Simulation summary

NO2F (space group Fmm2, #42) | r2SCAN+rVV10 | compression modulus: 10 GPa
V3B8 (space group Fmmm, #69) | r2SCAN meta-GGA | compression modulus: 260 GPa
CaSc7O4 (space group R3m, #160) | r2SCAN meta-GGA | compression modulus: 99 GPa
Au7InGa3Rh3O14 (space group P-3) | r2SCAN meta-GGA | compression modulus: 174 GPa
Al2VS4 (space group R-3m, #166) | r2SCAN+rVV10 | compression modulus: 41 GPa
Ti3SnO8 (space group P-4m2, #115) | r2SCAN+U | compression modulus: 192 GPa
PtHfS4 (space group R-3m, #166) | r2SCAN+rVV10 | compression modulus: 43 GPa
CaIrSi2P (space group I4mm, #107) | DFT (PBEsol) | compression modulus: 121 GPa